Task: estimate the DFT-PBE result for Ga2BAs3 (space group P3m1) (+1% biaxial strain in the (0001) plane) (remark: without LO-TO splitting).
Answer: highest optical phonon frequency at Γ 605 cm⁻¹

Q: What does PET-MAD-S 1.6 (machine-learned potential) give for Ta3VS10 (space group Pm) (remark: doubtful: it relaxed to a cell whose proportions differ from the given one's by over 8%; without LO-TO splitting)?
A: The highest optical phonon frequency at Γ is 609 cm⁻¹.

Q: What does DFT-PBE give for BaCaHf2O6 (space group P4/mmm) (on the lattice of BaPbHf2O6) (remark: without LO-TO splitting)?
A: The highest optical phonon frequency at Γ is 766 cm⁻¹.

Q: What does DFT-PBE give for SrCaHf2O6 (space group P4/mmm) (on the lattice of SrPbHf2O6) (remark: without LO-TO splitting)?
A: The highest optical phonon frequency at Γ is 776 cm⁻¹.